PtInGe in R-3m | DFT-r2SCAN | imaginary dielectric function ε_2 (interband only) at 0.5 eV: 48 | imaginary dielectric function ε_2 (interband only) at 0.75 eV: 32 | imaginary dielectric function ε_2 (interband only) at 1 eV: 26 | imaginary dielectric function ε_2 (interband only) at 1.25 eV: 24 | imaginary dielectric function ε_2 (interband only) at 1.5 eV: 18 | imaginary dielectric function ε_2 (interband only) at 2 eV: 13
orthorhombic PtBa4Si3 in Pmm2, #25 | DFT-r2SCAN | imaginary dielectric function ε_2 (interband only) at 3 eV: 12 | imaginary dielectric function ε_2 (interband only) at 5 eV: 5.7